DFT results

| Compound | Symmetry | System | Method | Density of states within about 0.2 eV of the Fermi level [states/eV per atom] |
|---|---|---|---|---|
| In₃Te₂(112̄0) slab | R3̄m | t_film = 6.5 Å | r2SCAN | 0.274 |